DFT results

Calculations on oxygen segregated at the Mo(110)∥N-terminated wz-AlN(000-1) coincidence interface (one solute atom per 0.84 nm², with AlN strained 1.4% and -0.6% to fit a 6:5 surface-cell match at 19.5° rotation) with RPBE (remark: not checked against measurements; an idealized interface, with no sites tried inside the AlN; a lower, rearranged form isn't counted) yield a solute binding energy at the most stable site relative to an interstitial site in bulk Mo, negative if bound of -2.47 eV.